[r2SCAN] V3Al (P4/mmm): formation enthalpy = -0.23 eV/atom
[r2SCAN] AlBiAg₂S₄ (Pmn2₁, no. 31): formation enthalpy = -0.56 eV/atom
[r2SCAN+rVV10] C9H12O5 (P-1): formation enthalpy = -0.45 eV/atom
[r2SCAN] NaPtIrO6 (P-31c): formation enthalpy = -0.81 eV/atom
[r2SCAN] In₅PdMg (P4/mmm, no. 123): formation enthalpy = -0.21 eV/atom
[r2SCAN] Ir₃CrTi₄ (P4/mmm, no. 123): formation enthalpy = -0.71 eV/atom
[r2SCAN] Zr₂S (P-3m1, no. 164): formation enthalpy = -1.24 eV/atom
[r2SCAN] CeAgSi2 (Cmcm): formation enthalpy = -0.54 eV/atom
[r2SCAN] AgCuLa₂ (P4/mmm, no. 123): formation enthalpy = -0.19 eV/atom
[r2SCAN] Pt₅V₃ (P4/mmm, no. 123): formation enthalpy = -0.59 eV/atom
[r2SCAN] NpLaO₅ (C2/c, no. 15): formation enthalpy = -3.12 eV/atom
[r2SCAN] YAu2Ga2 (I4/mmm): formation enthalpy = -0.64 eV/atom
[r2SCAN+rVV10] PuAg₂K₂Se₄ (C2/m, no. 12): formation enthalpy = -1.16 eV/atom
[r2SCAN] Ni₉MoMg₂ (R3m, no. 160): formation enthalpy = -0.05 eV/atom
[r2SCAN] Cs₂ZnN₁₂ (Pca2₁, no. 29): formation enthalpy = 0.05 eV/atom
[r2SCAN] Zn₂AuPd₂ (P4/mbm, no. 127): formation enthalpy = -0.40 eV/atom